Compound; Symmetry; Case; Method; Result; observed
stibnite Sb2S3; -; [001], [010] shear strain component = +1.5%; TM; computed band gap 1.34 eV; unstrained Sb2S3 (Pnma): band gap 1.7 eV (0 K)
tetragonal Hf3FeIr2; #123; biaxial ε∥ = -2.4%, (001) plane; PBEsol+SOC; "maximum local spin moment 0.938 μB; max. abs. orbital moment on a single atom 0.036 μB"; -